Calculated properties

* RbKZnTe (No. 216): GGA-PBEsol formation energy -0.47 eV per atom
* Nb2MoS4Se2 (No. 187): r2SCAN+rVV10 formation energy -1.10 eV per atom
* AlBSb2 (R3m): GGA-PBEsol formation energy 0.33 eV per atom
* Mg3Pt2In2 (No. 166): DFT-LDA (remark: doubtful: it includes the strain energy of another functional's geometry) formation energy -0.60 eV per atom